## amorphous InGaO_x (In/Ga = 1/2), O vacancy holding one H (charge 0; as H on metal; the missing O was bonded to 1 In and 2 Ga; nearest metals Ga at 1.7 Å, In at 2.1 Å, Ga at 2.4 Å, In at 3.0 Å and Ga at 3.6 Å)
r2SCAN results
remark: not checked against measurements; a learned potential made the glass; it may ionize in a larger cell; this form is never the stable one in HSE06
square root of the second central moment of the full EPR spectrum due to In, Ga and H hyperfine interactions: 605.9 mT
overall ESR hyperfine broadening from In, Ga and H nuclei (standard deviation σ, single dominant nucleus excluded): 75.1 mT
effective fraction of the ~180-atom cell over which the spin is delocalised (participation ratio): 0.033

## low-density amorphous structure of InGaZnO4 at 4.75 grams per cubic centimetre, interstitial H (charge 0; as a hydroxyl; nearest metals Ga at 2.4 Å, Zn at 2.6 Å, In at 2.7 Å, Ga at 3.2 Å and Zn at 3.2 Å)
HSE06 on r2SCAN geometries results
remark: not checked against measurements; a learned potential made the glass; it may ionize in a larger cell
square root of the second central moment of the full EPR spectrum due to In, Ga and H hyperfine interactions: 670.6 mT
overall ESR hyperfine broadening from In, Ga and H nuclei (standard deviation σ, single dominant nucleus excluded): 31.0 mT
effective fraction of the ~170-atom cell over which the spin is delocalised (participation ratio): 0.019

## amorphous GaZnO_x (Ga/Zn = 2/1), O vacancy holding one H (charge 0; as H on metal; the missing O was bonded to 2 Ga and 1 Zn; nearest metals Ga at 1.8 Å, Zn at 2.0 Å, Ga at 2.4 Å, Ga at 2.6 Å and Zn at 3.2 Å)
LAK on r2SCAN geometries results
remark: not checked against measurements; a learned potential made the glass; it may ionize in a larger cell; this form is never the stable one in HSE06
square root of the second central moment of the full EPR spectrum due to In, Ga and H hyperfine interactions: 99.7 mT
overall ESR hyperfine broadening from In, Ga and H nuclei (standard deviation σ, single dominant nucleus excluded): 5.1 mT
effective fraction of the ~170-atom cell over which the spin is delocalised (participation ratio): 0.039

## amorphous GaZnO_x (Ga/Zn = 1/2), O vacancy holding one H (charge 0; as H on metal; the missing O was bonded to 1 Ga and 3 Zn; nearest metals Ga at 2.0 Å, Zn at 2.0 Å, Zn at 2.3 Å, Zn at 2.4 Å and Ga at 3.6 Å)
LAK on r2SCAN geometries results
remark: not checked against measurements; a learned potential made the glass; this form is never the stable one in HSE06
square root of the second central moment of the full EPR spectrum due to In, Ga and H hyperfine interactions: 2.0 mT
overall ESR hyperfine broadening from In, Ga and H nuclei (standard deviation σ, single dominant nucleus excluded): 1.5 mT
effective fraction of the ~160-atom cell over which the spin is delocalised (participation ratio): 0.042

## amorphous In-Ga-Zn-O (In:Ga:Zn = 1:1:4), O vacancy holding one H (charge 0; as H on metal; the missing O was bonded to 1 In and 2 Zn; nearest metals Zn at 1.8 Å, Zn at 1.9 Å, In at 2.5 Å, Zn at 2.8 Å and In at 3.0 Å)
r2SCAN results
remark: not checked against measurements; a learned potential made the glass; this form is never the stable one in HSE06
square root of the second central moment of the full EPR spectrum due to In, Ga and H hyperfine interactions: 626.2 mT
overall ESR hyperfine broadening from In, Ga and H nuclei (standard deviation σ, single dominant nucleus excluded): 3.0 mT
effective fraction of the ~160-atom cell over which the spin is delocalised (participation ratio): 0.029

## amorphous In-Ga-Zn-O (In:Ga:Zn = 2:3:1), O vacancy holding one H (charge 0; as H on metal; the missing O was bonded to 2 In and 2 Ga; nearest metals Ga at 2.0 Å, In at 2.1 Å, Ga at 2.2 Å, In at 2.2 Å and Zn at 3.4 Å)
LAK on r2SCAN geometries results
remark: not checked against measurements; a learned potential made the glass; it may ionize in a larger cell; this form is never the stable one in HSE06
square root of the second central moment of the full EPR spectrum due to In, Ga and H hyperfine interactions: 421.8 mT
overall ESR hyperfine broadening from In, Ga and H nuclei (standard deviation σ, single dominant nucleus excluded): 71.2 mT
effective fraction of the ~170-atom cell over which the spin is delocalised (participation ratio): 0.043